PBEsol ΔSCF on r²SCAN+rVV10 geometries run on bare Al(111) slab, C atom (in C12H10Co2O6; bonded to O and Co; one of 4 alike) of reacted dicobalt hexacarbonyl tert-butylacetylene (rearranged), adsorbate coverage of 0.91 per nm² (remark: its lab check passed, but had no case like this; other products may be lower) finished: core-level C 1s binding energy (from the Fermi level, calibrated to one measured line) = 286.52 eV